DFT results

compound, space group, functional, density of states N(E) averaged over approximately EF ± 0.2 eV [states/eV per atom]
Cu4Al3, R3m, DFT-r2SCAN, 0.214